Calculated properties

Task: estimate the r2SCAN result for ZrAuIn (F-43m, No. 216).
Answer: Au Bader charge -1.84 e

Q: What does r2SCAN give for Ba2AuSb (Fm-3m)?
A: The Au Bader charge is -1.00 e.